Computed values

Calculations on Si<sub>2</sub>Cl<sub>6</sub> on free-standing single-layer h-BN (intact molecule, surface coverage 0.74 nm^-2) with r²SCAN+rVV10 yield a surface preparation energy (distortion to the adsorption geometry) of 0.00 eV, an adsorbate deformation energy of 0.07 eV, a ΔE<sub>int</sub> of the deformed adsorbate and slab of -0.52 eV and a non-local dispersion part of the adsorption energy of -0.37 eV.

With ωB97M-V//r²SCAN+rVV10, we obtain for clean MgO(100) with adsorbed CO (intact molecule, surface coverage 0.71 nm^-2) an adsorbate binding energy E<sub>b</sub> (more negative = stronger binding) of -0.23 eV.

With r²SCAN+rVV10, we obtain for the surface obtained by adsorbing 2.6 HBr per nm² on the bare (101) face of anatase TiO<sub>2</sub> (1.16 nm² slab cell) (remark: from a provisional projection) an initial mean ICOHP of intact Ti–O backbonds, surface Ti later bonded to 1 added Br of -4.78 eV and a bond-averaged ICOHP for intact back bonds from surface Ti with 1 added Br to neighboring O, after modification of -4.01 eV.

With B2GP-PLYP-D3(BJ)//ωB97X-D3(BJ), we obtain for the appearance of Cl⁺ from gaseous HfCl<sub>2</sub>I under electron impact (co-products: HfClI + 2 e⁻) (remark: not checked against measurements) a reaction threshold energy from thermochemistry at 0 K of 18.10 eV.

With HSE06-D3(BJ)//r²SCAN+rVV10, we obtain for the etch step HBr(g) → Br (on 3 In) + H (on 1 O) (HBr splitting its H-Br bond, starting over In and O) on fluorinated bixbyite In2O3(111), with 3.4 bridging F per nm² (1.78 nm² cell) a theoretical thin-slab bandgap (before the etch step, surface states included) of 2.70 eV, a highest occupied level of the slab relative to the vacuum level before reaction of -7.98 eV, an energy of the lowest unoccupied state of the initial slab, referenced to vacuum of -5.27 eV and a theoretical band gap of the thin slab with adsorbed products, including surface states of 2.70 eV.

Calculations on the reaction [C6H4N3]* + Mo(CO)6 → [C6H4N3]Mo(CO)5* + CO at a full inhibitor layer of benzotriazole (bound by benzotriazole + NH2* → C6H4N3* + NH3; 3.4 per nm²), less one molecule per cell, on amorphous Si<sub>3</sub>N<sub>4</sub> film surface with NH<sub>2</sub> and NH site densities of 4.3 and 4.3 nm⁻², respectively (lateral cell area 1.16 nm², under 10 Pa of gas) with transition-state theory on optB88-vdW//r²SCAN+rVV10 (remark: not checked against measurements; its edge-sharing tetrahedra may be unusually reactive; one patch of a glass that a learned potential made; the separated products may be too high; the slab has a lower form; with estimated vibrations) yield a log10 k in s⁻¹ for the product desorption step at 250 °C of 12.9.

With scalar-relativistic r²SCAN, we obtain for an isolated neutral S–As atom pair (zero of energy at infinitely separated atoms, lowest electronic state obtained) (remark: not checked against measurements) an interaction energy ΔE<sub>int</sub> at 0.2 Å of 9924.1 eV, an interaction energy ΔE<sub>int</sub> at 0.25 Å of 6141.3 eV, an interaction energy ΔE<sub>int</sub> at 0.3 Å of 3969.0 eV, an interaction energy ΔE<sub>int</sub> at 0.35 Å of 2692.3 eV, an interaction energy ΔE<sub>int</sub> at 0.4 Å of 1909.9 eV and an interaction energy ΔE<sub>int</sub> at 0.45 Å of 1406.1 eV.

With PBE0-D3(BJ), we obtain for the gas-phase reaction Lu(NEt2)3 → Lu(NHEt)(NEt2)2 + C2H4 (remark: not checked against measurements) a ΔrH(298 K) of 97.7 kJ mol⁻¹ and a molar reaction entropy Δ_rS_m at 298 K and 1 bar of 180 J/(mol K).